First-principles data

- Ti3Cu3O in Fd-3m, Fe substituting for Cu (6-fold site), 1 in 12: r²SCAN average DOS within approximately ±0.4 eV of the Fermi level 0.751 states/eV per atom, spin polarisation in the vicinity of the Fermi level 6.77 %, total spin moment ms of the cell 2.877 μ_B, maximum site-projected spin moment 2.934 μ_B
- monoclinic ZnLiCl₃ in C2/m, monoclinic, Clᵢ[0] defect, 30 atoms per supercell: r2SCAN+D4 total spin moment ms of the cell 1 μ_B, maximum site-projected spin moment 0.473 μ_B
- La2Ir4ZnGe3 in P-4m2: mBEEF average DOS within approximately ±0.4 eV of the Fermi level 0.521 states/eV per atom
- rhombohedral Al₄InAsSb₄ in R3m, rhombohedral, Pb_In defect, sublattice concentration 1/4: HSE calculated energy separation between the highest filled and lowest empty states 0.000 eV